Computed values

We ran DFT-r2SCAN on NiRuAl₃ in Cmmm, no. 65 (1:1 superlattice) and found that its average distance from Ni to its 14 nearest neighbors is 2.740 Å.